Computed values

[harmonic transition-state theory on RPBE//rev-vdW-DF2] elementary step CH2NH2* → CHNH2* + H* at the Al/Rh-terminated (110) surface of RhAl: base-10 logarithm of the forward reaction rate constant in s⁻¹ at 200 °C = 6.3, base-10 logarithm of the forward reaction rate constant in s⁻¹ at 300 °C = 7.4, base-10 logarithm of the forward reaction rate constant in s⁻¹ at 400 °C = 8.2, lg(k_rev/s⁻¹) at 300 °C, site-normalised, unit coverages = 5.6
[rev-vdW-DF2] CCHCCHCH(C)O/Ru(10-15) adsorption system: shortest C-Ru distance (adsorbate C, surface Ru) = 2.00 Å, shortest O-Ru distance (adsorbate O, surface Ru) = 2.01 Å, longest carbon-carbon bond length in the adsorbate = 1.53 Å, carbon–oxygen bond length in the adsorbate = 1.47 Å
[rev-vdW-DF2] surface-bound SiF3I on IrSi (011) in the b < a < c axis setting, Si-terminated (remark: this method missed its lab check): E_ads (negative if bound) = -0.42 eV, E_form using HF, SiH4, HI and H2 gases as references = -4.85 eV
[DFT-r2SCAN] low-density a-InGaZnO4 (ρ = 5.53 g/cm³), Ga atom (bonded to 4 O; 2.37 Å from the defect) at interstitial H (charge -1; as a hydroxyl; nearest metals Ga at 2.4 Å, Ga at 2.5 Å, Zn at 2.5 Å, Zn at 2.7 Å and In at 2.9 Å) (remark: not checked against measurements; a learned potential made the glass; metals trap two of the electrons, and in HSE06 such forms are almost never as stable as charge +1; includes a lasting rearrangement of the glass; without the cell's charged background, about 0.2 eV higher per unit of positive charge; with the core hole its sign may differ): initial-state Ga 1s core-level shift (CLS) from the mean Ga binding energy in the defect-free film = 0.32 eV, Ga 1s binding energy shift in the initial-state approximation, relative to the same atom without the defect = 0.13 eV
[rev-vdW-DF2] surface decomposition of C2H6* to C2H5* + H* on the Al termination of Al3Ti(110) (remark: this method missed its lab check): intrinsic activation energy of the surface step, from the adsorbed reactant = 1.60 eV, E_TS − E(gas-phase reactant) = 1.40 eV
[DFT-r2SCAN] wurtzite GaN co-doped with Ca (4.17% of cation sites) and Zr (4.17% of cation sites), zero stress, one Ga44Ca2Zr2N48 special quasirandom structure (SQS) (remark: not checked against measurements): unit-cell parameter a = 3.228 Å, c-axis lattice parameter = 5.215 Å
[DFT-r2SCAN] wurtzite GaN co-doped with Zn (16.7% of cation sites) and Sn (16.7% of cation sites), zero stress, one Ga32Zn8Sn8N48 special quasirandom structure (SQS) (remark: not checked against measurements): unit-cell parameter a = 3.251 Å, c-axis lattice parameter = 5.282 Å
[PBEsol ΔSCF on HSE06 geometries] SiO2/Si(001) stack (structure 3), O atom (bonded to 2 Si at 1.63 to 1.65 Å with an angle of 133°; 3.0 Å from the defect's centre; 1.4 Å into the amorphous SiO2 from the interface) at a Si dangling bond (backed by three Si, a centre of the Pb family) with P in place of the Si (charge 0; 0.8 Å into the Si from the interface) in a stack (remark: atoms' shifts narrowly missed their lab check; one small model of the interface): O 1s BE shift vs. the same atom without the defect = 0.04 eV, O 1s binding-energy shift excluding final-state screening, vs. the same atom with no defect = 0.04 eV, final-state contribution to the O 1s core-level shift relative to the same atom without the defect = 0.00 eV
[r2SCAN with semicore states] amorphous Ga-Zn oxide (Ga:Zn = 5:1), Zn atom (bonded to 4 O at 1.88 to 2.01 Å), defect-free, quenched sample 1 (remark: such values missed their lab check; a learned potential made the glass; the sign means little, as η is near 1): zinc-67 quadrupolar coupling C_Q = -29.3 MHz
[r2SCAN+rVV10//rev-vdW-DF2] reaction Rh(cod)(Cp)* → Rh(cod)* + (Cp)* on Rh(111) precovered with 5.1 O per nm², 1.57 nm² cell, cod: 1,5-cyclooctadiene (remark: the same calculation in rev-vdW-DF2 missed its lab check on clean surfaces' barriers; any barrier to entering the layer is left out; the saddle is mainly another motion than the bond's breaking; the slab's lower magnetic state isn't used): E_TS − E(gas-phase reactant) = -1.36 eV
[DFT-r2SCAN] aluminum nitride (AlN), interstitial W (W_{i}): Q_Bader(W), q = +1 = 0.23 e, Q_Bader(W), q = 0 = -0.42 e
[DFT-r2SCAN] Al substituting for Ir in amorphous Ir45Ta55, avg. over sites (remark: not checked against measurements; a learned potential made the glass; only 2 sites gave a value; sites were chosen for an easy hop of the host's atom): binding energy to a neighboring Ir vacancy (positive = attractive) = -0.28 eV, vacancy-mediated migration barrier into an adjacent Ir vacancy = 0.98 eV
[r2SCAN on HSE06 geometries] anatase (titanium dioxide), substitutional Cu impurity at the Ti site (Cu_{Ti}), charge -1, spin 1, about D2d symmetry, nucleus: Cu with 6 O at 1.96 to 1.99 Å, part of the defect and with the most spin: Voronoi atomic spin population ρ = 1.024 electrons
[r2SCAN+rVV10] VO(OiPr)3 adsorbed on hydroxylated α-Al2O3(0001), with 15.3 bridging OH per nm², coverage 0.73 × 10¹⁴ cm⁻², molecular state: shortest adsorbate–surface V–O distance = 2.77 Å, d_min(H···O) for O-H···O hydrogen bonds donated by the surface = 1.91 Å, largest change in V–O bond distance upon adsorption = 0.032 Å, largest change in C–O bond distance upon adsorption = 0.014 Å
[ωB97M-V//ωB97X-D3(BJ)] gas-phase reaction Al(CH3CH(CH3)O)(CH3)2 + Si(CH3)(OSiH3)3 → Al(CH3)3 + Si(OSiH3)3(OCH(CH3)2), second reactant: a molecular model of a methyl; surface modeled: a low-k organosilicate (remark: not checked against measurements; another of the model's groups binds in the highest saddle, which may lie too low): enthalpic barrier at 298 K from infinitely separated reactants along the singlet reaction path = 44.8 kJ/mol
[DFT-r2SCAN] cobalt disilicide (CoSi2) [Fm-3m], slip by 1/2[1-10] on the (111) plane, interplanar spacing at the slip plane 1.52 Å, 3% tensile strain normal to the slip plane, work against the constant normal stress included: Burgers vector magnitude of the slip = 3.759 Å
[rev-vdW-DF2] Si-terminated TiSi(210) (lattice parameters b < c < a) covered with atomic carbon, lateral cell area: 0.97 nm² (remark: not checked against measurements; the surface itself rearranges; at best metastable in rev-vdW-DF2): integral formation energy per adsorbate at 10.3 nm⁻², CH4(g)/H2(g) references = 2.18 eV
[ωB97M-V//ωB97X-D3(BJ)] gas-phase dissociation Ta(NtBu)(NH2)⁻ → Ta(NtBu)⁻ + NH2 (remark: not checked against measurements): ΔE_diss(0 K) = 4.48 eV
[optB88-vdW//rev-vdW-DF2] reaction 6 Al(CH3)3(g) + 1/2 [ScI3]2(g) → Al3Sc(s) + 3 AlI(g) + 18 CH3(g) (remark: this method missed its lab check, putting depositions too far uphill): electronic energy of reaction = 36.66 eV, reaction free energy ΔG(T = 200 °C, p_i = 1 bar for each gas) = 25.79 eV, reaction free energy ΔG(T = 300 °C, p_i = 1 bar for each gas) = 23.87 eV, reaction free energy ΔG(T = 400 °C, p_i = 1 bar for each gas) = 21.97 eV
[harmonic transition-state theory on rev-vdW-DF2] on Mo(321), the step BHOC(CH3)(CHC(CH3)(O))(a) → acac(a) + BH(a), acac: acetylacetonate (remark: this method missed its lab check on barriers): base-10 logarithm of the forward reaction rate constant in s⁻¹ at 200 °C = 8.9, base-10 logarithm of the forward reaction rate constant in s⁻¹ at 300 °C = 9.6, base-10 logarithm of the forward reaction rate constant in s⁻¹ at 400 °C = 10.1, lg(k_rev/s⁻¹) at 300 °C, site-normalised, unit coverages = 6.1
[DFT-r2SCAN] a-Al2O3/a-SiO2 interface with a nearby oxygen vacancy, 1.2 Å into the amorphous Al2O3 from interface 2, site bonded to 2 Al, E_F at the VBM of amorphous Al2O3, vs. O2 molecules (remark: one site in one model; includes a wider rearrangement of the stack; not converged with the cell's size; a lower structure may be missing; not checked against measurements): E^f (q = +2) = 2.27 eV
[DD-RSH-CAM] arsenic triselenide (As2Se3) [C2/m], substitutional Cu impurity at the As site (Cu_{As}), 4i site, CN = 6 (Se), mean d = 2.68 Å (remark: this charge state isn't settled): Cu–Se nearest-neighbour bond length for charge -4 = 2.44 Å, Cu off-site displacement, q = -4 = 0.64 Å
[ωB97M-V/SMD//B3LYP-D4] wet-etch step in which NH3 in water breaks the Si-Ge bond of the SiGe cluster model Si(GeH3)(OH)2-GeH3, associative pathway, 3 additional explicit waters, etchant concentration 1 mol/L (remark: this method missed its lab check): electronic energy of the reactant complex relative to the isolated reactants = -49.1 kJ/mol, electronic energy of TS1 (Si–N bond formation) relative to the isolated reactants = -25.1 kJ/mol, electronic energy of intermediate 1 (adduct) referenced to the infinitely separated reactants = -28.3 kJ/mol, electronic energy change from the isolated reactants to the second intermediate (bond cleaved, center bearing a new group) = -1.9 kJ/mol, electronic energy of TS3 (H transfer) relative to the separated reactants = 15.7 kJ/mol, relative electronic energy of the product complex (separated reactants set to zero) = -94.2 kJ/mol
[harmonic transition-state theory on rev-vdW-DF2] elementary step CH3* → CH2* + H* on the Si-terminated (210) surface of HfSi (cell with b < c < a) (remark: this method missed its lab check on barriers): base-10 logarithm of the forward reaction rate constant in s⁻¹ at 200 °C = 5.8, base-10 logarithm of the forward reaction rate constant in s⁻¹ at 300 °C = 7.1, base-10 logarithm of the forward reaction rate constant in s⁻¹ at 400 °C = 8.0, lg(k_rev/s⁻¹) at 300 °C, site-normalised, unit coverages = 4.5
[r2SCAN+rVV10] organosilicate glass (SiCOH) with two methyl groups to three Si (modelled as Si27C18O45H54), one HCl molecule, at one cell's lowest site, centred 2.73 Å from the nearest atom of the undisturbed glass, closest contact H to O 1.92 Å, at rest (remark: the glass is a bond-switching model): guest harm. vib. freq. (highest, glass fixed) = 2670 cm-1, 2nd highest harmonic eigenfrequency of the guest with the glass immobilised = 460 cm-1, harmonic vibrational frequency of the guest's 3rd highest mode with the glass atoms frozen = 420 cm-1, guest harm. vib. freq. (4th highest, glass fixed) = 100 cm-1, guest harm. vib. freq. (5th highest, glass fixed) = 90 cm-1, guest harm. vib. freq. (6th highest, glass fixed) = 70 cm-1
[DFT-HSE06] AlB2-type tantalum diboride [P6/mmm] (remark: not checked against measurements): Sharvin conductance per unit area through the (0001) plane = 1.32 ×10¹⁵ S/m², Sharvin conductance per unit area through the (10-10) plane = 1.29 ×10¹⁵ S/m², Sharvin conductance per unit area through the (11-20) plane = 1.31 ×10¹⁵ S/m², Sharvin conductance per unit area through the (10-11) plane = 1.30 ×10¹⁵ S/m², direction-averaged specific Sharvin conductance = 1.30 ×10¹⁵ S/m²
[DFT-HSE06] Ge dangling bond (backed by three O) with added H near the interface of nitrided GeO2 on Ge(001), 5.1 Å deep in a-GeO2, measured from interface 1 (remark: one site in one model; a lower structure may be missing; not checked against measurements): binding energy (positive if bound) relative to interstitial H 5.1 Å into the amorphous GeO2 (Fermi level at the CBM of Ge) = 1.02 eV
[rev-vdW-DF2//r2SCAN+rVV10] F-terminated Si(100)-(2×1) (one F per dimer atom), etch step Cl2(g) → Cl (on a further Si) + Cl (on a further Si), with the surface's Si-Si parted (the first reaction of Cl2 near the Si-Si back bond of (*Si)SiF3; once the site has reacted with 2 F2), 1.18 nm² slab model (remark: not checked against measurements): initial-state adsorption energy E_ad (negative for binding) = -0.21 eV, ΔE (separated reactants → product) = -3.41 eV
[DFT-r2SCAN] In-Ga-Zn oxide (amorphous, 1:4:1 metal atomic ratio), Ga atom (neighbours O at 1.83, 1.86, 1.88 and 1.91 Å; nearest metal Ga at 2.99 Å; 3.99 Å from the defect) at an O vacancy (charge +2; the missing O was bonded to 1 In and 2 Ga; nearest metals Ga at 2.6 Å, In at 2.7 Å, Ga at 3.1 Å, Ga at 3.3 Å and Zn at 3.4 Å) (remark: such values missed their lab check; a learned potential made the glass; includes a lasting rearrangement of the glass): C_Q (e²qQ/h) of ⁷¹Ga = -8.9 MHz, η_Q = 0.88
[rev-vdW-DF2//r2SCAN+rVV10] Ge(001)-(2×1):H surface, apart from the reacting sites, reaction GeH4(g) → GeH3* + H* (dissociative adsorption; GeH3 goes to the Ge atom and H to the Sn atom) at the two atoms of one dimer (bare Ge and bare Sn), lateral cell area of 2.56 nm² (remark: not checked against measurements; other bonds change too; the product isn't quite the equation's): reaction energy ΔE, separated reactants → product = 0.13 eV
[DFT-r2SCAN] In-Ga-Zn oxide (amorphous, 1:1:2 metal atomic ratio), O atom (bonded to 2 In and 2 Zn; 3.18 Å from the defect) at interstitial H (charge -1; as a hydroxyl; nearest metals Zn at 2.4 Å, Ga at 2.6 Å, Ga at 2.7 Å, Zn at 3.0 Å and Ga at 3.0 Å) (remark: such values missed their lab check; a learned potential made the glass; metals trap two of the electrons, and in HSE06 such forms are almost never as stable as charge +1; the sign means little, as η is near 1): electric quadrupole coupling constant C_Q of the O-17 nucleus = -2.05 MHz, η_Q = 0.93
[r2SCAN+rVV10] β-ZrF4(100) with one added ZrF4 unit, ligand transfer F* + Hacac → acac* + HF, which hands acac to the added Zr atom (originally bonded to 6 F), 1.54 nm² cell (remark: this method missed its lab check on barriers; a higher saddle may lie on the way; a lower path may exist; a surface atom is also pulled from its site; the barrier may be largely the molecule's release from another site; the saddle may be that of another motion): intrinsic barrier from the adsorbed state = 0.65 eV, apparent activation barrier relative to the separated reactants = -1.03 eV, backward barrier from the adsorbed product state = 0.32 eV, maximum energy climb along the path through desorption, from any state to a later one = 1.11 eV